First-principles data

1. monoclinic C10H4Cl2N4S4 (P2_1/c, #14): rVV10 density 1.825 g/cm³, mean distance to the nearest neighbour 1.347 Å, lattice constant a 11.77 Å, lattice constant b 5.558 Å, lattice constant c 10.95 Å, β of the conventional cell 105.4 °
2. trigonal YLuAl2O6 (P-3m1, #164): GGA-PBEsol calculated smallest direct gap 3.828 eV